Computed values

Compound & Space group & Theory & Mixing energy relative to LiScTe2 and LiInTe2 in the Pnnm structure [meV/atom] \\
\hline
InScLi2Te4 & Fdd2, No. 43 & DFT-r2SCAN & 12.96 \\